Q: What does transition-state theory on rev-vdW-DF2//r²SCAN+rVV10 (no better than guessing on published processes) give for the initial uptake of bis(ethylbenzene)molybdenum after the inhibitor butanal (100 Pa; a full layer wherever it stays) on bare Mo(110) vs. amorphous Si3N4 (4.3 nm⁻² NH2, 4.3 nm⁻² NH) (at 10 Pa precursor) (remark: this method missed its lab check on sticking probabilities; first steps on ideal surfaces, not a film's selectivity; one patch of a glass that a learned potential made; the slab has a lower form; this approach missed its lab check on selectivity; uptake on Mo(110) may be too high; uptake on Si3N4 is rough)?
A: The log10 of the relative uptake rate on Mo(110) versus Si3N4 at 150 °C is -14.9, the log10 of the relative uptake rate on Mo(110) versus Si3N4 at 250 °C is -11.9 and the log10 of the relative uptake rate on Mo(110) versus Si3N4 at 350 °C is -9.8.